Task: estimate the HISS result for an O-vacancy complex with 2 N in place of 2 neighboring O, near the interface between amorphous HfO₂ and the amorphous In₃GaZn₂O₈ beneath it (0.1 angstroms inside the HfO₂ (amorphous) from interface 1) (remark: one site in one model; involves a charge at which two N have bonded as N2 or its anion; the defect moves or rebonds away from this site; the same calculation in HSE06 missed its lab check).
Answer: thermodynamic charge-state transition energy (+6/+5) measured from the valence band top of amorphous In₃GaZn₂O₈ 1.82 eV and thermodynamic charge-state transition energy (+5/+3) measured from the valence band top of amorphous In₃GaZn₂O₈ 1.97 eV